DFT results

## Pd5GeP in No. 123, lattice parameters set to Pd5SnP values
PET-OMAD-S (machine-learned potential) results
Voigt–Reuss–Hill shear modulus: 43.30 GPa
polycrystalline Young's modulus (Hill): 117.8 GPa
C11: 191.9 GPa
C12: 134.5 GPa
C13: 103.2 GPa
C33: 195.1 GPa

## CaTlO6I in No. 149
DFT (r2SCAN) results
bulk modulus B: 94 GPa

## Mg2Ta2O7 in No. 12
SOGGA results
median ħω of optical transitions: 8.389 eV

## PbZrN2 in No. 122, lattice parameters set to BaZrN2 values
DFT (r2SCAN) results
⟨d_NN⟩: 2.259 angstrom
⟨d_NN⟩ (Pb site, 4-fold coordination): 2.718 angstrom

## InGa4N2As3 in No. 160, uniaxial strain ∥ [11-20]: -1.2%
DFT-PBEsol results
average volume per atom: 18.7 Å^3/atom

## LaZn2GaAl in Imm2, at 2 GPa
DFT-PBEsol results
average DOS within approximately ±0.2 eV of the Fermi level: 0.287 states/eV per atom

## HfTiCu in No. 129, (110) biaxial strain, ε_∥ = +1.5%, ε_⊥ = 0
PET-MAD-S 1.6 (machine-learned potential) results
strain energy per atom: 5.807 meV atom⁻¹
mean biaxial stress (tension positive): 3.621 GPa

## Sc4RuCo3 in No. 123
RPA@r²SCAN results
remark: doubtful: it includes the strain energy of another functional's geometry
formation energy: -0.36 eV per atom

## NaBrF2 in No. 166, -3.6% isotropic strain within the (0001) plane
DFT-PBEsol results
median ħω of optical transitions: 7.890 eV
strain energy per atom: 7.772 meV atom⁻¹
mean biaxial stress (tension positive): -1.711 GPa

## La2Pd2Tl in No. 127, P = 3 GPa
DFT (r2SCAN) results
average volume per atom: 24.2 Å^3/atom

## PdAu5In2 in Pmm2
DFT (r2SCAN) results
mass density: 15.27 g/cm^3
⟨d_NN⟩: 2.856 angstrom
unit-cell parameter a: 4.753 angstrom
cell length b: 5.766 angstrom
c-axis lattice parameter: 5.242 angstrom
⟨d_NN⟩ (Pd site, 12-fold coordination): 2.930 angstrom

## Ti5Al3 in No. 65
DFT-PBEsol results
remark: without LO-TO splitting
highest-frequency Γ mode without LO–TO splitting: 320 cm⁻¹

## YFe2NiGa4 in No. 166
SevenNet-l3i5 (machine-learned potential) results
bulk modulus B: 105 GPa

## Ba3SiS in No. 74
hybrid DFT (HSE06) results
average volume per atom: 40.3 Å^3/atom

## CePt2Zn3 in No. 191
DFT (LDA) results
net magnetization: 0.09 μB per atom

## CrFe in No. 51
DFT-PBEsol results
mass density: 8.478 g/cm^3
⟨d_NN⟩: 2.409 angstrom
unit-cell parameter a: 3.965 angstrom
cell length b: 2.524 angstrom
c-axis lattice parameter: 4.221 angstrom
⟨d_NN⟩ (Cr site, 12-fold coordination): 2.468 angstrom

## Ti3NbSi2 in No. 63
OFR2 results
remark: doubtful: it includes the strain energy of another functional's geometry
ΔE vs. Fmm2 order: 0.202 meV atom⁻¹

## Y6As2SbBi3 in No. 12, uniaxial strain ∥ [100]: -4.5%
SCAN results
average DOS within approximately ±0.4 eV of the Fermi level: 0.145 states/eV per atom

## NaP3O4Br2 in No. 38
DFT-PBEsol results
remark: without LO-TO splitting
highest-frequency Γ mode without LO–TO splitting: 658 cm⁻¹

## MgMn2NP in No. 63
DFT-PBEsol results
mass density: 5.378 g/cm^3
⟨d_NN⟩: 1.953 angstrom
unit-cell parameter a: 3.030 angstrom
cell length b: 11.10 angstrom
c-axis lattice parameter: 6.579 angstrom
⟨d_NN⟩ (Mg site, 4-fold coordination): 2.253 angstrom

## NbRuCoAl in Pmmm
DFT (LDA) results
isotropic Poisson ratio (VRH): 0.345
longitudinal sound velocity v_l (polycrystalline): 6.272 km/s
polycrystalline shear wave velocity: 3.054 km/s
θ_D from elastic constants: 431.1 K

## AgPtB in No. 164, uniaxial strain ∥ [11-20]: -3%
PET-OMAD-S (machine-learned potential) results
average volume per atom: 13.0 Å^3/atom

## MnRhO4 in No. 4
r²SCAN+D3(BJ) results
remark: doubtful
average volume per atom: 11.1 Å^3/atom

## Zr4FeNiBi2 in Pm
hybrid DFT (HSE06) results
formation energy: -0.24 eV per atom

## K3TeO3F3 in No. 146
hybrid DFT (HSE06) results
unit-cell parameter a: 6.291 angstrom
c-axis lattice parameter: 15.37 angstrom
mass density: 3.309 g/cm^3
⟨d_NN⟩: 2.146 angstrom
smallest first-neighbour distance of fluorine: 2.014 angstrom
d_max from F to its first coordination shell: 2.014 angstrom

## VCrFe4 in F-43m
DFT-PBEsol results
remark: doubtful
average DOS within approximately ±0.2 eV of the Fermi level: 1.145 states/eV per atom
DOS spin polarization near E_F: 29.63 %
Voigt–Reuss–Hill shear modulus: 136.4 GPa
polycrystalline Young's modulus (Hill): 333.8 GPa
C11: 358.5 GPa
C12: 122.5 GPa

## CaGeSe2O8 in R-3m
HSE06+BSE results
lowest direct exciton binding energy: 0.893 eV
E_X (lowest bright state): 3.505 eV
BSE refractive index at 589 nm: 2.096

## Sr2CoWO6 (strontium cobalt tungstate) in No. 225
hybrid DFT (HSE06) results
net magnetization: 0.30 μB per atom

## Gd3S2F4 in I4/mmm, +3% uniaxial strain along [001]
HSEsol results
average DOS within approximately ±0.2 eV of the Fermi level: 0.135 states/eV per atom
DOS spin polarization near E_F: 46.77 %
maximum local spin moment: 7.027 Bohr magnetons
strain energy per atom: 5.565 meV atom⁻¹
uniaxial normal stress (compression negative): 3.561 GPa

## Ga2Al4Sb3As3 in No. 156
DFT-PBEsol results
Voigt–Reuss–Hill shear modulus: 33.13 GPa
polycrystalline Young's modulus (Hill): 84.11 GPa
C11: 109.5 GPa
C12: 41.16 GPa
C13: 29.25 GPa

## Na2AlH5 in No. 123
DFT (r2SCAN) results
average volume per atom: 12.1 Å^3/atom

## VMn2Ge in No. 123, +1.2% isotropic strain within the (100) plane
MACE-MPA-0 (machine-learned potential) results
average volume per atom: 12.4 Å^3/atom